GaPO₄ (I-4), +1.5% strain applied along the [110] axis; PBEsol+D3; strain energy per atom: 0.236 meV atom⁻¹; uniaxial stress σ (positive in tension): 0.381 GPa
GaIn₅As₃PSb₂ (P1), -1.2% biaxial strain parallel to (010); DFT-PBEsol; mean atomic volume: 28 Å3/atom
CuNaSe (P-6m2); PBEsol+SOC; density of states within about 0.2 eV of the Fermi energy: 0.044 states/eV per atom
MgScY₂ (P4mm); DFT-PBEsol; Debye temperature from elastic wave velocities: 245.9 K
Ca4Sn2Se7S (Pm); DFT-HSE06; theoretical band gap Eg: 1.0 eV
ZnYCsSe₃ (Cmcm), constrained to the CsYCdSe₃ lattice; DFT-HSE06; theoretical band gap Eg: 3.2 eV [measured: unstrained ZnYCsSe3 (orthorhombic, Cmcm): band gap 2.41 eV (single crystal, (010) face)]
IrRh7 (Fm-3m); DFT-HSE06; density of states within about 0.2 eV of the Fermi energy: 0.904 states/eV per atom
CaCd2Ag2 (I4/mmm); PET-OMat-S (machine-learned potential) (remark: without LO-TO splitting); highest Γ-point phonon frequency: 155 cm-1
WHfS₂Te₂ (P3m1); r2SCAN+rVV10; density of states within about 0.2 eV of the Fermi energy: 0.307 states/eV per atom
PbAl2S4 (I422); evGW@r2SCAN; theoretical smallest direct gap: 3.501 eV
PdSrH₄ (Immm); r2SCAN+rVV10; directionally averaged hole effective mass (harmonic mean): 0.711 m_e
AlGa₂ScN₄ (P-42m); mTASK; directionally averaged hole effective mass (harmonic mean): 1.425 m_e
GaIn₄As₅ (Imm2); SOGGA11; ΔEf: -0.2 eV per atom
WH (P6₃/mmc); r2SCAN+SOC; density of states within about 0.4 eV of the Fermi energy: 0.330 states/eV per atom
ZrMo₄N₄ (I4/m); SevenNet-l3i5 (machine-learned potential); ΔEf: -0.5 eV per atom
Zn₂MgSe₃ (I-4m2), -2% biaxial strain parallel to (001); WC; strain energy per atom: 4.495 meV atom⁻¹; average in-plane stress (tensile positive): -1.403 GPa